hcp Al [P6_3/mmc, hexagonal] by DFT-LDA -> D(E_F) 0.415 states/eV per atom, structural energy difference ΔE relative to the fcc phase 34.98 meV per atom
cubic TiNb [Pm-3m, cubic] by GGA-PBE -> D(E_F) 2.086 states/eV per atom, G_H 8.33 GPa, Hill-averaged Young's modulus 24.49 GPa, energy relative to the Pmmn phase -18.02 meV per atom, Poisson's ratio (Hill) 0.470, longitudinal sound velocity v_l (polycrystalline) 4.683 km s⁻¹ [observed: Ti0.5Nb0.5 (alloy, β, Im-3m): Young's modulus 85 GPa (polycrystal, annealed 800 °C, water quenched)]